{"compound": "zinc-blende GaP", "space_group": "F-43m", "system": "Ti on Ga's site, charge 0, spin 1/2, about D2 symmetry", "method": "PBEsol on HSE06 geometries", "remark": "another electronic state than HSE06's", "sum of Ga atomic spin populations [electrons]": 0.11, "sum of P atomic spin populations [electrons]": 0.08, "sum of Ti atomic spin populations [electrons]": 0.81}